First-principles data

HNS7 (Pnma); r2SCAN+rVV10; electrons per atom (filled shells, N 2p) 3.8; band centre from the valence band top (filled shells, N 2p) -5.28 eV; electrons per atom (filled shells, H 1s) 0.5; band centre from the valence band top (filled shells, H 1s) -7.53 eV; electrons per atom (filled shells, S 3p) 3.8; band centre from the valence band top (filled shells, S 3p) -2.85 eV
Br3ClPdTl2 (Amm2); r2SCAN+rVV10; field gradient Vzz (Tl) -3.13 ×10²¹ V/m²; field gradient's asymmetry (Tl) 0.95; field gradient Vzz (Cl) 15.0 ×10²¹ V/m²; field gradient's asymmetry (Cl) 0.15; quadrupole coupling size (Cl) 29.6 MHz; highest NQR line (Cl) 14.8 MHz